Calculated properties

harmonic transition-state theory on rev-vdW-DF2 predicts that the reaction CH3C(CH2)CH3* → CH3C(CH)CH3* + H* on Al-terminated γ-TiAl(110) (remark: this method missed its lab check on barriers) has a log10 of the rate constant of the forward reaction in s⁻¹ at 200 °C of 5.5, a log10 of the rate constant of the forward reaction in s⁻¹ at 300 °C of 6.5, a log10 of the rate constant of the forward reaction in s⁻¹ at 400 °C of 7.2, a lg(k_rev/s⁻¹) at 300 °C, site-normalised, unit coverages of 4.0 and a log10 of the reactive sticking probability at 300 °C of -5.2. harmonic transition-state theory on r2SCAN+rVV10//rev-vdW-DF2 predicts that the reaction Ru(hfac)* + O* → Ru(CF3C(O)CC(CF3)O)* + OH* on Ru(0001) (hfac: hexafluoroacetylacetonate) (remark: the same calculation in rev-vdW-DF2 missed its lab check on barriers; the barrier may be far too high, as the path may not begin at the reactant's lowest pose) has a log₁₀(k_1/s⁻¹), forward step, per site with θ = 1 for each adsorbed reactant, T = 200 °C of -3.7, a log₁₀(k_1/s⁻¹), forward step, per site with θ = 1 for each adsorbed reactant, T = 300 °C of -0.7, a log₁₀(k_1/s⁻¹), forward step, per site with θ = 1 for each adsorbed reactant, T = 400 °C of 1.4 and a lg(k_rev/s⁻¹) at 300 °C, site-normalised, unit coverages of 3.7.